Computed values

Formula, Space group, System, Theory, Result
Mo, Im-3m, "solute Cu on the (110) surface, unreconstructed, with the step along [1-11], on the vicinal (5 4 -1) surface with terraces 11.5 Å wide, one Cu per 8.1 Å of step, with Cu in place of a step-edge Mo atom", PBEsol, height relative to the unrelaxed step edge -0.21 Å; Δx from the unrelaxed step edge (+x towards the lower terrace) -0.14 Å; d_min(Cu-Mo) 2.52 Å
Ag, Fm-3m, "adsorbed atomic Cl on the (111) surface, unreconstructed, with the A step (close-packed, with a square microfacet), on the vicinal (557) surface with terraces 14.1 Å wide, one Cl per 8.6 Å of step, with Cl at the step, in an hcp hollow, bonded to 2 Ag of the step's edge and 1 Ag of the terrace", PBEsol, height relative to the unrelaxed step edge 1.87 Å; Δx from the unrelaxed step edge (+x towards the lower terrace) -0.54 Å; d_min(Cl-Ag) 2.52 Å
Pt, No. 225, "atomic H_ads on the (111) face, non-reconstructed (332) vicinal, 12.8 Å terraces between close-packed type-B steps with triangular microfacets, H occupying fcc hollows at the step, each binding 2 terrace and 1 step-bottom Pt, H–H spacing 8.3 Å along the step", PBEsol, height relative to the unrelaxed step edge -1.26 Å; Δx from the unrelaxed step edge (+x towards the lower terrace) 2.61 Å; d_min(H-Pt) 1.84 Å
Cu, No. 225, "indium impurity atom on the (111) facet, unreconstructed vicinal (557), A-type steps, 12.4 Å terraces, In adatom attached to the step, one per 7.6 Å of step length", PBEsol, height relative to the unrelaxed step edge 0.16 Å; Δx from the unrelaxed step edge (+x towards the lower terrace) 2.28 Å; d_min(In-Cu) 2.64 Å